crystal; space group; case; functional; E_surf [J m⁻²]
CrNaSe2(11-20) surface; R-3m, rhombohedral; thickness t = 3.7 Å; SevenNet-l3i5 (machine-learned potential); 0.43